DFT results

crystal, symmetry, case, functional, density of states within about 0.4 eV of the Fermi level [states/eV per atom]
Ti6Ge2Si, "P31m, trigonal", "antimony substitutional on silicon, 1 of 6 replaced", OFR2, 0.687